Q: What does r2SCAN+rVV10 on rescaled rev-vdW-DF2 geometries give for substitutional Ge at a site 3.0 Å below the Ru(10-10) surface (remark: the same calculation in rev-vdW-DF2 missed its lab check on pure metals)?
A: The substitution energy (Ge taken from solid Ge, Ru returned to solid Ru) is 0.41 eV and the segregation energy (from the like site 4.6 Å deep, negative if this site is favored) is 0.16 eV.

Task: estimate the RPBE on rescaled rev-vdW-DF2 geometries result for Al in place of one Ru atom 2.1 Å below the Al/Ru-terminated RuAl(110) surface (remark: the same calculation in rev-vdW-DF2 missed its lab check on pure metals).
Answer: substitution energy (Al taken from solid Al, Ru returned to solid Ru) -0.26 eV and segregation energy (from the like site 4.2 Å deep, negative if this site is favored) -0.53 eV

Task: estimate the r2SCAN+rVV10 on rescaled rev-vdW-DF2 geometries result for substitutional S at the Sc site 2.6 Å below the Al/Sc-terminated Al3Sc(111) surface (S displaced from the lattice site after relaxation) (remark: the same calculation in rev-vdW-DF2 missed its lab check on pure metals).
Answer: substitution energy (S taken from gaseous H2S minus H2, Sc returned to solid Sc) 1.94 eV and segregation energy (from the like site 4.9 Å deep, negative if this site is favored) -0.86 eV

Q: What does r2SCAN+rVV10 on rescaled rev-vdW-DF2 geometries give for Pt in place of one Mo atom 4.6 Å below the Mo/Si-terminated tetragonal MoSi2(110) surface (remark: the same calculation in rev-vdW-DF2 missed its lab check on pure metals)?
A: The substitution energy (Pt taken from solid Pt, Mo returned to solid Mo) is 2.12 eV.

Q: What does RPBE on rescaled rev-vdW-DF2 geometries give for oxygen substituting for a single rhodium atom 0.5 Å beneath the silicon-terminated (011) surface of RhSi in the MnP structure (cell edges b₀ < a₀ < c₀, O sits off the site in the optimized structure) (remark: the same calculation in rev-vdW-DF2 missed its lab check on pure metals)?
A: The substitution energy (O taken from gaseous H2O minus H2, Rh returned to solid Rh) is 1.70 eV and the segregation energy (from the like site 3.3 Å deep, negative if this site is favored) is -1.24 eV.

Task: estimate the BEEF-vdW on rescaled rev-vdW-DF2 geometries result for stepped Rh(211) with one Rh atom at a depth of 0.7 Å replaced by Mo (remark: the same calculation in rev-vdW-DF2 missed its lab check on pure metals).
Answer: substitution energy (Mo taken from solid Mo, Rh returned to solid Rh) -0.61 eV and segregation energy (from the like site 4.5 Å deep, negative if this site is favored) 0.19 eV

Q: What does r2SCAN+rVV10 on rescaled rev-vdW-DF2 geometries give for one Ta-for-Si substitution 3.1 Å deep in C54-type TiSi2(111) with Si termination (lattice parameters a < b < c) (remark: the same calculation in rev-vdW-DF2 missed its lab check on pure metals; the clean surface is partly reconstructed)?
A: The substitution energy (Ta taken from solid Ta, Si returned to solid Si) is 0.92 eV and the segregation energy (from the like site 4.4 Å deep, negative if this site is favored) is -0.61 eV.

Task: estimate the rev-vdW-DF2 result for a single N-for-Cu substitution 3.5 Å under the terminating Al plane of θ-CuAl2(001) (N displaced from the lattice site after relaxation) (remark: this method missed its lab check on pure metals; metastable, as the impurity lies lower away from the site).
Answer: substitution energy (N taken from gaseous NH3 minus 3/2 H2, Cu returned to solid Cu) 1.01 eV

Task: estimate the BEEF-vdW on rescaled rev-vdW-DF2 geometries result for Sb in place of one Si atom in the top plane of the Si-terminated CoSi2(111) surface (remark: the same calculation in rev-vdW-DF2 missed its lab check on pure metals; the thin clean slab is slightly more stable with its upper planes slid).
Answer: substitution energy (Sb taken from gaseous SbH3 minus 3/2 H2, Si returned to solid Si) -1.87 eV and segregation energy (from the like site 6.1 Å deep, negative if this site is favored) -2.26 eV

Q: What does r2SCAN+rVV10 on rescaled rev-vdW-DF2 geometries give for O in place of one N atom 4.8 Å below the N-terminated ε-TaN(10-11) surface (remark: the same calculation in rev-vdW-DF2 missed its lab check on pure metals)?
A: The substitution energy (O taken from gaseous H2O minus H2, N returned to gaseous NH3 minus 3/2 H2) is 0.42 eV.

Task: estimate the BEEF-vdW on rescaled rev-vdW-DF2 geometries result for Pd substituting for one Si atom in the top layer of the Ni/Si-terminated NiSi(111) surface (lattice constants ordered b < a < c) (remark: the same calculation in rev-vdW-DF2 missed its lab check on pure metals).
Answer: substitution energy (Pd taken from solid Pd, Si returned to solid Si) 0.32 eV and segregation energy (from the like site 4.9 Å deep, negative if this site is favored) -0.87 eV

Q: What does PBEsol on r2SCAN geometries give for substitutional Ag on the Ru site in amorphous Ru70Ta30 (averaged over the different sites) (remark: not checked against measurements; a learned potential made the glass)?
A: The substitution energy (against bulk Ag and bulk Ru) is 1.38 eV.

Q: What does rev-vdW-DF2 give for a single As-for-Ir substitution in the uppermost atomic plane of Ir(111) (As displaced from the lattice site after relaxation) (remark: this method missed its lab check on pure metals)?
A: The substitution energy (As taken from gaseous AsH3 minus 3/2 H2, Ir returned to solid Ir) is -1.08 eV and the segregation energy (from the like site 4.4 Å deep, negative if this site is favored) is -1.83 eV.

Q: What does rev-vdW-DF2 give for In in place of one Cu atom in the top plane of the Cu(100) surface (remark: this method missed its lab check on pure metals)?
A: The substitution energy (In taken from gaseous InH3 minus 3/2 H2, Cu returned to solid Cu) is -2.84 eV and the segregation energy (from the like site 5.4 Å deep, negative if this site is favored) is -1.09 eV.

Task: estimate the BEEF-vdW on rescaled rev-vdW-DF2 geometries result for O in place of one Al atom in the top plane of the Al/Ir-terminated IrAl(110) surface (O relaxes off the site) (remark: the same calculation in rev-vdW-DF2 missed its lab check on pure metals).
Answer: substitution energy (O taken from gaseous H2O minus H2, Al returned to solid Al) 3.22 eV

Q: What does BEEF-vdW on rescaled rev-vdW-DF2 geometries give for Hf in place of one W atom 1.5 Å below the W(100) surface (remark: the same calculation in rev-vdW-DF2 missed its lab check on pure metals)?
A: The substitution energy (Hf taken from solid Hf, W returned to solid W) is 0.14 eV and the segregation energy (from the like site 4.6 Å deep, negative if this site is favored) is -0.07 eV.

Task: estimate the rev-vdW-DF2 result for substitutional Mo at the Nb site 0.7 Å below the Si-terminated NbSi2(10-12) surface (remark: this method missed its lab check on pure metals).
Answer: substitution energy (Mo taken from solid Mo, Nb returned to solid Nb) 0.15 eV and segregation energy (from the like site 4.1 Å deep, negative if this site is favored) -0.19 eV

Task: estimate the RPBE on rescaled rev-vdW-DF2 geometries result for S in place of one Ta atom 4.2 Å below the Si-terminated TaSi2(10-12) surface (S relaxes off the site) (remark: the same calculation in rev-vdW-DF2 missed its lab check on pure metals).
Answer: substitution energy (S taken from gaseous H2S minus H2, Ta returned to solid Ta) 4.44 eV

Q: What does RPBE on rescaled rev-vdW-DF2 geometries give for substitutional I at the Mo site 4.1 Å below the Si-terminated Mo3Si(110) surface (remark: the same calculation in rev-vdW-DF2 missed its lab check on pure metals)?
A: The substitution energy (I taken from gaseous HI minus ½ H2, Mo returned to solid Mo) is 5.65 eV.

Task: estimate the r2SCAN+rVV10 on rescaled rev-vdW-DF2 geometries result for S in place of one Al atom 4.2 Å below the Al/Ni-terminated NiAl(110) surface (remark: the same calculation in rev-vdW-DF2 missed its lab check on pure metals).
Answer: substitution energy (S taken from gaseous H2S minus H2, Al returned to solid Al) 2.81 eV

Task: estimate the RPBE on rescaled rev-vdW-DF2 geometries result for a single W-for-Pt substitution in the uppermost atomic plane of Pt(111) (remark: the same calculation in rev-vdW-DF2 missed its lab check on pure metals).
Answer: substitution energy (W taken from solid W, Pt returned to solid Pt) -0.73 eV

Task: estimate the rev-vdW-DF2 result for a single Ga-for-Mo substitution in the uppermost atomic plane of Mo(110) (remark: this method missed its lab check on pure metals).
Answer: substitution energy (Ga taken from gaseous GaH3 minus 3/2 H2, Mo returned to solid Mo) -2.81 eV and segregation energy (from the like site 4.4 Å deep, negative if this site is favored) -1.24 eV

Task: estimate the rev-vdW-DF2 result for Cu in place of one Ru atom 2.2 Å below the Ru/Si-terminated CsCl-type RuSi(110) surface (remark: this method missed its lab check on pure metals).
Answer: substitution energy (Cu taken from solid Cu, Ru returned to solid Ru) 1.60 eV and segregation energy (from the like site 4.2 Å deep, negative if this site is favored) -0.56 eV

Task: estimate the rev-vdW-DF2 result for a single Ti-for-Pd substitution in the uppermost atomic plane of Pd(111) (remark: this method missed its lab check on pure metals).
Answer: substitution energy (Ti taken from solid Ti, Pd returned to solid Pd) -2.79 eV and segregation energy (from the like site 4.5 Å deep, negative if this site is favored) 0.58 eV

Q: What does RPBE on rescaled rev-vdW-DF2 geometries give for the B_Co defect 4.3 Å beneath the Co/Si-terminated (100) surface of CoSi (B displaced from the lattice site after relaxation) (remark: the same calculation in rev-vdW-DF2 missed its lab check on pure metals; the clean slab may be magnetic)?
A: The substitution energy (B taken from gaseous BH3 minus 3/2 H2, Co returned to ferromagnetic solid Co) is 2.44 eV.